Q: What does r2SCAN+rVV10 give for the reaction N-ZrCl(NH2)2* + NH3 → N-Zr(NH2)3* + HCl (co-reactant's ligand exchange; following N-H* + ZrCl4 → N-ZrCl3* + HCl and then N-ZrCl3* + NH3 → N-ZrCl2(NH2)* + HCl and then N-ZrCl2(NH2)* + NH3 → N-ZrCl(NH2)2* + HCl; the grafted Zr is bonded to one N and three NH2 of the surface) on β-Si3N4(0001) with 6.0 NH2 and 6.0 NH per nm² (1.50 nm² cell)?
A: The post-reaction bond distance R(Zr-N) of the newly formed bond is 2.14 angstrom.